First-principles data

Compound	Symmetry	Case	Functional	Result
WRu3Al2	P4/mmm	-2% biaxial strain in the (100) plane	vdW-DF3-opt1	mean density of states in a window of roughly ±0.2 eV centred on EF 0.486 states/eV per atom
Hf4N	Pm-3m	-	LDA	mean density of states in a window of roughly ±0.2 eV centred on EF 0.879 states/eV per atom
MoPdGe	P-62m	-	PBEsol	mean density of states in a window of roughly ±0.2 eV centred on EF 0.830 states/eV per atom; isotropic shear modulus μ (Hill approximation) 77.95 GPa; polycrystalline Young's modulus (Hill) 208.8 GPa; elastic constant C11 317.4 GPa; elastic constant C12 158.9 GPa; elastic constant C13 183.2 GPa
Ta2Zr4C3	P3m1	-	r²SCAN-L	mean density of states in a window of roughly ±0.2 eV centred on EF 0.939 states/eV per atom
Zr2CdC	P63/mmc	cell parameters taken from Zr2InC	PBEsol	mean density of states in a window of roughly ±0.2 eV centred on EF 0.730 states/eV per atom
YZrO2	P4/mmm	-	r2SCAN	mean density of states in a window of roughly ±0.2 eV centred on EF 0.431 states/eV per atom; mean carrier speed at the Fermi energy 6.286 10⁵ m/s; intraband plasma frequency ωp (isotropic average) 7.097 eV; free-carrier plasma energy in the ab plane 7.508 eV; intraband plasma frequency ωp (E ∥ c) 6.196 eV; orientationally averaged ρλ figure of merit 7.975 10⁻¹⁶ Ω m²
Cd3ZnO4	I4/mmm	-	r2SCAN	mean density of states in a window of roughly ±0.2 eV centred on EF 0.036 states/eV per atom
TaAu5	C2/m	-	r²SCAN+SOC	mean density of states in a window of roughly ±0.2 eV centred on EF 0.424 states/eV per atom
VZn2Al	P4/mmm	cell parameters taken from NbZn2Al	PBEsol	mean density of states in a window of roughly ±0.2 eV centred on EF 0.377 states/eV per atom; mean carrier speed at the Fermi energy 4.037 10⁵ m/s
WCo2Ni	P4/mmm	cell parameters taken from TiCo2Ni	WC	mean density of states in a window of roughly ±0.2 eV centred on EF 0.660 states/eV per atom; mean carrier speed at the Fermi energy 2.317 10⁵ m/s; largest atomic spin magnetic moment 0.000 μ_B
Mo2RuRh3Si2	I4mm	-0.8% [110] uniaxial strain	r2SCAN	mean density of states in a window of roughly ±0.2 eV centred on EF 0.443 states/eV per atom; elastic strain energy 1.187 meV/atom; uniaxial stress σ (positive in tension) -3.801 GPa
L12 PtPd3	Pm-3m	-3% biaxial strain in the (001) plane, other dimensions held	LDA	mean density of states in a window of roughly ±0.2 eV centred on EF 1.766 states/eV per atom; elastic strain energy 44.11 meV/atom; mean in-plane stress σ∥ (positive = tensile) -19.32 GPa
MgCu2Cd	Fm-3m	cell parameters taken from MgCu2In	PBEsol	mean density of states in a window of roughly ±0.2 eV centred on EF 0.272 states/eV per atom; mean carrier speed at the Fermi energy 12.48 10⁵ m/s
TaV2SiC4	P3m1	-	r²SCAN+SOC	mean density of states in a window of roughly ±0.2 eV centred on EF 0.577 states/eV per atom
Nb2Pd	Fmmm	-	PBEsol	mean density of states in a window of roughly ±0.2 eV centred on EF 0.705 states/eV per atom; mean carrier speed at the Fermi energy 5.087 10⁵ m/s
MgZr2N	R3m	-	optB86b-vdW	mean density of states in a window of roughly ±0.2 eV centred on EF 0.691 states/eV per atom; mean carrier speed at the Fermi energy 3.212 10⁵ m/s